{"formula": "Ta4Mo3Rh", "sg": "Pmmm", "xc": "DFT (r2SCAN)", "shear modulus [GPa]": 97, "Young modulus [GPa]": 257}
{"formula": "KZn(CO3)F", "sg": "P-6c2", "xc": "r²SCAN+rVV10", "shear modulus [GPa]": 23, "Young modulus [GPa]": 61}